Calculated properties

formula	symmetry	system	method	remark	result
BiFeO$_{6}$Y$_{2}$	R3	-	r2SCAN	not the ground state; doubtful: two programs disagree under PBEsol	calculated band gap 1.37 eV
Ba$_{2}$CrO$_{6}$U	P4/mmm	P4/mmm order with 33% unlike pairs	PBEsol+SOC	-	magnetic moment 0.38 μB per atom
GaPd$_{2}$Sc$_{3}$Sn$_{3}$	P$\bar{6}$	on the lattice of Sc3Pd2Al3Ga	HSE06	-	calculated band gap 0.00 eV
Ag$_{5}$Pd$_{4}$	C2/m	-1.5% biaxial strain in the (001) plane	LDA	-	calculated band gap 0.00 eV
Be2Si2SbAs3	C2	-	SevenNet-l3i5 (machine-learned potential)	without LO-TO splitting	highest zone-center phonon 504 cm⁻¹
BaCaScTiO6	F-43m	-	MS-B86bl	-	density of states within about 0.2 eV of the Fermi level 0.571 states/eV per atom
ScGeSe3	Cmc21	-	r²SCAN+rVV10	-	calculated band gap 0.00 eV
AlIrTaTc	P4$_{2}$/mmc	-	MS1	-	density of states within about 0.4 eV of the Fermi level 0.152 states/eV per atom; energy relative to the F-43m order 56.35 meV/atom